[ωB97M-V//ωB97X-D3(BJ)] gaseous InMe3(NCMe), name: (acetonitrile)trimethylindium: ΔE for cation relaxation from the neutral equilibrium structure = -1.06 eV